{"formula": "α-FeSi₂", "case": "cobalt atom occupying an iron lattice site (Co_Fe), x_Co = 25%", "xc": "mTASK", "remark": "doubtful", "density of states N(E) averaged over approximately E_F ± 0.4 eV [states/eV per atom]": 0.229, "spin polarisation of the electronic states near the Fermi level [%]": 43.14, "net spin magnetization integrated over the cell [μB]": 1.636, "maximum local spin moment [μB]": 0.950}
{"formula": "Nb5Si4", "sg": "P63/mcm", "xc": "PBEsol", "density of states N(E) averaged over approximately E_F ± 0.4 eV [states/eV per atom]": 0.535}
{"formula": "face-centered cubic Ir", "case": "substitutional hafnium (Hf_Ir), sublattice concentration 1/27", "xc": "WC", "density of states N(E) averaged over approximately E_F ± 0.4 eV [states/eV per atom]": 0.909}
{"formula": "Zn₃GeSb₄", "sg": "I4̄2m, No. 121", "xc": "SCAN+rVV10", "density of states N(E) averaged over approximately E_F ± 0.4 eV [states/eV per atom]": 0.446}
{"formula": "ordered Hf₀.₅Zr₁.₅N", "sg": "Cmmm, No. 65", "case": "tin atom occupying a hafnium lattice site (Sn_Hf), sublattice concentration 1/4", "xc": "PBEsol", "density of states N(E) averaged over approximately E_F ± 0.4 eV [states/eV per atom]": 0.492}
{"formula": "MgAu5As", "sg": "P4/mmm", "case": "neutral Au vacancy (10-fold site), 28-atom cell", "xc": "HISS", "density of states N(E) averaged over approximately E_F ± 0.4 eV [states/eV per atom]": 0.313}
{"formula": "TiMoCN", "sg": "P6₃mc, No. 186", "case": "neutral missing nitrogen atom (v_N), 32 atoms/cell", "xc": "HSE06", "density of states N(E) averaged over approximately E_F ± 0.4 eV [states/eV per atom]": 0.192, "spin polarisation of the electronic states near the Fermi level [%]": 25.11, "net spin magnetization integrated over the cell [μB]": 9.125, "maximum local spin moment [μB]": 0.577}
{"formula": "V₄Ru₃Co", "sg": "P4/mmm, No. 123", "case": "molybdenum atom occupying a ruthenium lattice site (Mo_Ru) (8-fold site), sublattice concentration 1/12", "xc": "PBEsol", "density of states N(E) averaged over approximately E_F ± 0.4 eV [states/eV per atom]": 1.276, "spin polarisation of the electronic states near the Fermi level [%]": -0.09, "net spin magnetization integrated over the cell [μB]": 6.931, "maximum local spin moment [μB]": 0.990}